PBEsol+D3 run on orthorhombic ordered Sn0.25Ge0.25Si0.5O2 (Cmm2), -0.8% biaxial strain in the (100) plane finished: electron band mass = 0.32 mₑ
r2SCAN run on tetragonal cesium tetrabromopalladate(II) (P4/mmm) (remark: doubtful) finished: electron band mass = 1.17 mₑ
PBEsol run on monoclinic VNb2TaO10 (Pm) (remark: doubtful) finished: electron band mass = 2.15 mₑ
rVV10 run on orthorhombic germanium disulfide (Ibam) finished: electron band mass = 0.59 mₑ